GeO8Si3 [No. 5] was studied in HSE06@PBE, where its calculated band gap equals 6.83 eV.

Within r2SCAN meta-GGA, In4As3Sb [Cm] is found to have a calculated band gap of 0.00 eV.

Within PBE+D2, Mo4Se3Te5 [No. 6] ((001) plane strained biaxially by -3%, remaining dimensions unchanged) is found to have a calculated band gap of 0.54 eV.

rock-salt AgCl [No. 225] (-1.5% isotropic strain within the (110) plane) was studied in TASK, where its calculated band gap equals 2.43 eV. When unstrained AgCl (rock-salt, Fm-3m) is measured, the band gap is 3.3 eV (indirect).

Within PBE0, Ge3Si [No. 156] (+1.5% isotropic strain within the (0001) plane) is found to have a calculated band gap of 1.27 eV.

Within rev-vdW-DF2, C4Ge2Pb3Si3 [No. 156] (uniaxial strain ε = -2% along [1-100]) is found to have a calculated band gap of 0.00 eV.

double perovskite Ba2NbO6Sc (-1.6% isotropic strain within the (001) plane) was studied in HSE06 hybrid DFT, where its calculated band gap equals 4.23 eV.

Within HSE06@PBE, Bi2O8SbTa [No. 47] is found to have a calculated band gap of 1.99 eV.